{"compound": "WMoO6", "space_group": "P4mm", "method": "WC", "formation energy [eV per atom]": -2.12}
{"compound": "CNNbW", "space_group": "Pmm2, orthorhombic", "method": "PBEsol", "density [g/cm³]": 11.98, "mean distance to the nearest neighbour [Å]": 2.195, "lattice constant a [Å]": 2.840, "lattice constant b [Å]": 2.920, "lattice constant c [Å]": 5.061, "mean distance from the Nb site to its 6 nearest neighbours [Å]": 2.217}
{"compound": "In3N2Sb", "space_group": "Imm2, orthorhombic", "method": "PBEsol", "formation energy [eV per atom]": 0.15}
{"compound": "ilmenite-type cobalt metatitanate", "system": "biaxial ε_∥ = +1.5%, (10-10) plane", "method": "MACE-MPA-0 (machine-learned potential)", "energy relative to the unstrained cell [meV/atom]": 4.014, "mean in-plane stress, positive in tension [GPa]": 4.021}